DFT results

When the (101) facet of CuNi5Ge2 in #139 (non-spin-polarized) is calculated with r2SCAN, the surface formation energy is 1.57 J/m².
When La6TeO12 in #148 is calculated with HSE06, the calculated smallest direct gap is 4.72 eV and the calculated SOC-corrected band gap is 4.57 eV.
When Bi8Ba8HCl39 in #3 is calculated with HSEsol, the V/N is 35.8 Å³/atom.
We ran r2SCAN on CdBe8Ni12CsAs4 in #47 and found that its heat of formation is -0.36 eV atom⁻¹.
When Sc6N5 in #12 is calculated with r2SCAN, the heat of formation is -2.00 eV atom⁻¹.
When InSc3O6 in #73 is calculated with r2SCAN, the heat of formation is -3.33 eV atom⁻¹.
When GaHf8CsSi5Te2 in #38 is calculated with r2SCAN+rVV10, the heat of formation is -0.82 eV atom⁻¹.
We ran r2SCANh on WNb11Ga3MnO36 in #1 and found that its D_calc is 5.56 g/cm3 and its decomposition energy ΔE_d (compound minus competing phases) is 79 meV/atom.